{"compound": "BeO", "space_group": "P63mc, no. 186", "system": "IDB* inversion domain boundary on (10-10), biaxially compressed by 2% in the plane, recurring with a period of 30 Å", "method": "r2SCAN", "remark": "not checked against measurements", "theoretical band gap reduction [eV]": 0.054, "ΔE_VBM (E_VBM minus that of the perfect crystal) [eV]": 0.038, "CBM shift relative to the perfect crystal [eV]": -0.016}
{"compound": "InN", "space_group": "P63mc", "system": "I1 stacking fault on (0001), under 2% tensile biaxial strain in the plane, repeated every 48 Å", "method": "r2SCAN", "remark": "not checked against measurements", "theoretical band gap reduction [eV]": 0.081, "ΔE_VBM (E_VBM minus that of the perfect crystal) [eV]": 0.078, "CBM shift relative to the perfect crystal [eV]": -0.003}
{"compound": "AlSb", "space_group": "F-43m, no. 216", "system": "shifted (110) APB, after in-plane rigid-body translation from the ideal structure, repeat period 31 Å", "method": "HSE06 on r²SCAN geometries", "remark": "not checked against measurements", "theoretical band gap reduction [eV]": 0.309, "ΔE_VBM (E_VBM minus that of the perfect crystal) [eV]": 0.197, "CBM shift relative to the perfect crystal [eV]": -0.112, "theoretical band gap of the perfect crystal [eV]": 1.768}
{"compound": "GaSb", "space_group": "F-43m, no. 216", "system": "(110) antiphase boundary, periodic images 30 Å apart", "method": "r2SCAN", "remark": "not checked against measurements", "theoretical band gap reduction [eV]": 0.172, "ΔE_VBM (E_VBM minus that of the perfect crystal) [eV]": 0.160, "CBM shift relative to the perfect crystal [eV]": -0.012}
{"compound": "InP", "space_group": "F-43m, no. 216", "system": "shifted (110) APB, after in-plane rigid-body translation from the ideal structure, repeat period 30 Å", "method": "TASK on r²SCAN geometries", "remark": "not checked against measurements; a shift away from the gap comes only from the repetition", "theoretical band gap reduction [eV]": 0.126, "ΔE_VBM (E_VBM minus that of the perfect crystal) [eV]": 0.161, "CBM shift relative to the perfect crystal [eV]": 0.035}
{"compound": "InAs", "space_group": "F-43m, no. 216", "system": "four-layer hexagonal inclusion on (111), both boundaries taken together, periodic images 56 Å apart", "method": "r2SCAN", "remark": "not checked against measurements; a shift away from the gap comes only from the repetition", "theoretical band gap reduction [eV]": -0.001, "ΔE_VBM (E_VBM minus that of the perfect crystal) [eV]": 0.019, "CBM shift relative to the perfect crystal [eV]": 0.020}
{"compound": "Ge", "space_group": "P63/mmc", "system": "I3 (T2) stacking fault on (0001), repeated every 53 Å", "method": "r2SCAN", "remark": "not checked against measurements; a shift away from the gap comes only from the repetition", "theoretical band gap reduction [eV]": -0.027, "ΔE_VBM (E_VBM minus that of the perfect crystal) [eV]": -0.018, "CBM shift relative to the perfect crystal [eV]": 0.009}
{"compound": "AlAs", "space_group": "F-43m, no. 216", "system": "3-layer microtwin on (111), both boundaries taken together, periodic images 59 Å apart", "method": "HSE06 on r²SCAN geometries", "remark": "not checked against measurements; a shift away from the gap comes only from the repetition", "theoretical band gap reduction [eV]": -0.013, "ΔE_VBM (E_VBM minus that of the perfect crystal) [eV]": 0.020, "CBM shift relative to the perfect crystal [eV]": 0.032}
{"compound": "ZnS", "space_group": "P63mc, no. 186", "system": "I2-type BSF on (0001), periodic images 50 Å apart", "method": "HSE06 on r²SCAN geometries", "remark": "a shift away from the gap comes only from the repetition", "theoretical band gap reduction [eV]": 0.012, "ΔE_VBM (E_VBM minus that of the perfect crystal) [eV]": -0.002, "CBM shift relative to the perfect crystal [eV]": -0.013}
{"compound": "ZnO", "space_group": "P63mc", "system": "inversion domain boundary of the type IDB* on (10-10), repeated every 31 Å", "method": "TASK on r²SCAN geometries", "remark": "not checked against measurements; a shift away from the gap comes only from the repetition", "theoretical band gap reduction [eV]": 0.011, "ΔE_VBM (E_VBM minus that of the perfect crystal) [eV]": 0.026, "CBM shift relative to the perfect crystal [eV]": 0.015}
{"compound": "Si", "space_group": "Fd-3m, no. 227", "system": "3-layer microtwin on (111), both boundaries taken together, periodic images 57 Å apart", "method": "TASK on r²SCAN geometries", "remark": "not checked against measurements; a shift away from the gap comes only from the repetition", "theoretical band gap reduction [eV]": 0.007, "ΔE_VBM (E_VBM minus that of the perfect crystal) [eV]": 0.043, "CBM shift relative to the perfect crystal [eV]": 0.036}
{"compound": "CdS", "space_group": "P63mc, no. 186", "system": "IDB* inversion domain boundary on (10-10), after in-plane translation away from the ideal configuration, under 2% in-plane biaxial compression, one fault every 30 Å", "method": "TASK on r²SCAN geometries", "remark": "not checked against measurements; a shift away from the gap comes only from the repetition", "theoretical band gap reduction [eV]": -0.005, "ΔE_VBM (E_VBM minus that of the perfect crystal) [eV]": 0.010, "CBM shift relative to the perfect crystal [eV]": 0.014}
{"compound": "CdSe", "space_group": "P63mc", "system": "extrinsic stacking fault on (0001), repeated every 53 Å", "method": "HSE06 on r²SCAN geometries", "theoretical band gap reduction [eV]": 0.023, "ΔE_VBM (E_VBM minus that of the perfect crystal) [eV]": 0.006, "CBM shift relative to the perfect crystal [eV]": -0.017, "theoretical band gap of the perfect crystal [eV]": 1.547}
{"compound": "GaN", "space_group": "F-43m, no. 216", "system": "(111) coherent twin boundary, rotational twin, periodic images 34 Å apart", "method": "TASK on r²SCAN geometries", "remark": "not checked against measurements; a shift away from the gap comes only from the repetition", "theoretical band gap reduction [eV]": -0.006, "ΔE_VBM (E_VBM minus that of the perfect crystal) [eV]": 0.008, "CBM shift relative to the perfect crystal [eV]": 0.014}
{"compound": "ZnTe", "space_group": "F-43m", "system": "inclusion of four hexagonally stacked layers on (111), both faces together, repeated every 57 Å", "method": "r2SCAN", "remark": "not checked against measurements; a shift away from the gap comes only from the repetition", "theoretical band gap reduction [eV]": 0.003, "ΔE_VBM (E_VBM minus that of the perfect crystal) [eV]": 0.017, "CBM shift relative to the perfect crystal [eV]": 0.014}
{"compound": "GaP", "space_group": "F-43m", "system": "intrinsic stacking fault on (111), under 3% compressive strain along the plane's normal, counting the work against that constant stress, repeated every 52 Å", "method": "HSE06 on r²SCAN geometries", "remark": "not checked against measurements; a shift away from the gap comes only from the repetition", "theoretical band gap reduction [eV]": 0.002, "ΔE_VBM (E_VBM minus that of the perfect crystal) [eV]": -0.010, "CBM shift relative to the perfect crystal [eV]": -0.012}
{"compound": "BAs", "space_group": "F-43m, no. 216", "system": "(110) antiphase boundary, after in-plane translation away from the ideal configuration, under 2% in-plane biaxial compression, one fault every 30 Å", "method": "TASK on r²SCAN geometries", "remark": "not checked against measurements", "theoretical band gap reduction [eV]": 0.101, "ΔE_VBM (E_VBM minus that of the perfect crystal) [eV]": 0.026, "CBM shift relative to the perfect crystal [eV]": -0.074}
{"compound": "SiC", "space_group": "F-43m, no. 216", "system": "four-layer hexagonal inclusion on (111), both boundaries taken together, periodic images 55 Å apart", "method": "HSE06 on r²SCAN geometries", "remark": "not checked against measurements; not converged with the faults' spacing", "theoretical band gap reduction [eV]": 0.148, "ΔE_VBM (E_VBM minus that of the perfect crystal) [eV]": 0.146, "CBM shift relative to the perfect crystal [eV]": -0.002}
{"compound": "GaAs", "space_group": "F-43m, no. 216", "system": "(110) antiphase boundary, after in-plane rigid-body translation from the ideal structure, repeat period 30 Å", "method": "r2SCAN", "remark": "not checked against measurements", "theoretical band gap reduction [eV]": 0.331, "ΔE_VBM (E_VBM minus that of the perfect crystal) [eV]": 0.293, "CBM shift relative to the perfect crystal [eV]": -0.038}
{"compound": "CdTe", "space_group": "F-43m, no. 216", "system": "(111) coherent twin boundary, rotation twin, in-plane biaxial strain of −2%, repeat distance 34 Å along the normal", "method": "HSE06 on r²SCAN geometries", "remark": "not checked against measurements; a shift away from the gap comes only from the repetition", "theoretical band gap reduction [eV]": -0.002, "ΔE_VBM (E_VBM minus that of the perfect crystal) [eV]": 0.002, "CBM shift relative to the perfect crystal [eV]": 0.004}
{"compound": "C", "space_group": "Fd-3m, no. 227", "system": "(111) coherent twin boundary, ε∥ = +2% (biaxial, in-plane, tension positive), repeat distance 35 Å", "method": "r2SCAN", "remark": "not checked against measurements; a shift away from the gap comes only from the repetition", "theoretical band gap reduction [eV]": -0.021, "ΔE_VBM (E_VBM minus that of the perfect crystal) [eV]": 0.018, "CBM shift relative to the perfect crystal [eV]": 0.039}
{"compound": "BN", "space_group": "P63mc, no. 186", "system": "cubic stacking inclusion, four layers thick, on (0001), both boundaries taken together, periodic images 55 Å apart", "method": "TASK on r²SCAN geometries", "remark": "not checked against measurements", "theoretical band gap reduction [eV]": 0.538, "ΔE_VBM (E_VBM minus that of the perfect crystal) [eV]": 0.024, "CBM shift relative to the perfect crystal [eV]": -0.514}